Calculated properties

When W2V2CN3 (No. 65) is calculated with DFT-PBEsol, the Debye temperature (elastic) is 514.1 K.
We ran r²SCAN+rVV10 on InAl3O6 (Cm) and found that its calculated VBM–CBM gap is 4.00 eV.
We ran PBEsol+SOC on Co5Al3 (No. 229) and found that its electronic DOS in a window of about ±0.2 eV centered on the Fermi energy is 1.094 states/eV per atom, its largest local spin magnetic moment μ_spin is 1.686 μ_B and its maximum absolute local orbital moment is 0.124 μ_B.
When Pd3Zn (I4/mmm) is calculated with OFR2, the electronic DOS in a window of about ±0.2 eV centered on the Fermi energy is 0.835 states/eV per atom and the average band velocity magnitude at EF is 2.679 10⁵ m/s.
We ran optB88-vdW on Cs2RuClBr5 (No. 107) and found that its cell volume per atom is 32.2 A^3/atom.
We ran DFT-PBEsol on Hf2Zr3Cu (No. 123) (remark: without LO-TO splitting) and found that its maximum zone-center phonon frequency (no LO-TO splitting) is 180 1/cm.
We ran DFT-PBEsol on Rb2PdH6 (No. 225) and found that its min. optical phonon freq. at Γ (imag. as negative) is 75.41 1/cm, its one-third of the trace of the high-frequency dielectric tensor is 2.852, its mean long-wavelength refractive index is 1.689 and its birefringence n∥ − n⊥ relative to the optic axis is 0.000.
When Cd4HgSeTe4 (No. 160) is calculated with Stillinger-Weber (force field), the K0 is 45 GPa.
We ran DFT (LDA) on BaY2O2 (No. 139) and found that its electronic DOS in a window of about ±0.2 eV centered on the Fermi energy is 0.689 states/eV per atom.
We ran DFT-r2SCAN on AuCu2Zn (No. 47) and found that its cell volume per atom is 13.5 A^3/atom.
When Sr6HfO8 (Fm-3m) is calculated with evGW0@r²SCAN, the calculated minimum direct band gap is 5.580 eV.
We ran DFT-PBEsol on LaCuGe2Si (No. 107) and found that its ρ0 × λ (∥ c) is 40.79 10⁻¹⁶ Ω m².